Crystal  Case  Functional  Remark  Infrared intensity (per cell, summed over both in-plane directions) [km/mol]
clean Si(111)-2×2 with adatoms  band of the antisymmetric Si-H stretch of SiH3 bonded to Si (4 modes per cell) at the reacting site after the step Si2H6(g) → SiH3* + SiH3* (at an adatom and the nearest rest atom (bare Si and bare Si)), lateral cell size 1.5 nm²  GGA-PBEsol  not checked against measurements; the product may have lower forms; rough, from few k-points  390